At the DFT (PBE) level, tetragonal SnGeSi6 (P-42m) shows a volume of 22.5 Å³ per atom.

According to DFT (PBE), orthorhombic intermetallic GdNiGa2 (Cmmm) has a net magnetic moment of 1.78 μB per atom.

At the r2SCAN meta-GGA level, Ta4AlC3 MAX phase shows a lattice constant a of 3.125 Å, a lattice constant c of 24.15 Å, a density of 12.79 g/cm³, a mean distance to the nearest neighbour of 2.275 Å, a shortest distance from Ta to its first shell of neighbours of 2.167 Å and a longest distance from Ta to its first shell of neighbours of 2.244 Å. Experiment gives Ta4AlC3 (P63/mmc) a = 3.087, c = 23.7 Å (β (413 MAX phase)) and a density of 13.2 g/cm³ (β, 413 MAX phase).

At the DFT (PBE) level, tetragonal BaTiO3 (P4mm) shows a formation energy of -3.10 eV per atom. Measurements on BaTiO3 (P4mm) find a formation enthalpy of -1653 kJ/mol (298 K).

According to DFT (PBE), hexagonal intermetallic NbMnFe4 (P-6m2) has a lattice constant a of 4.755 Å, a lattice constant c of 7.786 Å, a density of 8.086 g/cm³ and a mean distance to the nearest neighbour of 2.490 Å.

According to WC, Mo4Te3 (R-3m) has a density of states within about 0.2 eV of the Fermi level of 0.751 states/eV per atom.

At the GFN1-xTB (tight binding) level, orthorhombic InGaN2 (indium gallium nitride) (Pmn21) shows a volume of 14.9 Å³ per atom.

According to r2SCAN meta-GGA, orthorhombic B3SbAs2 (Imm2) has a volume of 15.1 Å³ per atom.

According to DFT (PBEsol), orthorhombic Mg2CuO3 (magnesium copper oxide) (Immm) has a density of 4.447 g/cm³, a mean distance to the nearest neighbour of 1.907 Å, a lattice constant a of 2.911 Å, a lattice constant b of 3.655 Å, a lattice constant c of 11.24 Å and a mean distance from the Mg site to its 7 nearest neighbours of 2.269 Å.

At the MACE-MPA-0 (machine-learned potential) level, rhombohedral Na2Cl3 (sodium chloride) (R-3c) (remark: doubtful: it relaxed to a cell whose proportions differ from the given one's by over 8%) shows a volume of 25.8 Å³ per atom.

At the GFN1-xTB (tight binding) level, orthorhombic SiGe (Pmc21) shows a theoretical band gap of 0.28 eV. Measurements on Si0.5Ge0.5 (alloy, amorphous) find an optical gap of 1.45 eV (film, hydrogenated a-Si,Ge:H, about 50 at.% Ge, glow discharge, Tauc plot).

According to HSE06@PBE, monoclinic SnGe4SiN8 (Pm) (uniaxial strain ε = -2.4% along [100]) has a theoretical smallest direct gap of 3.369 eV.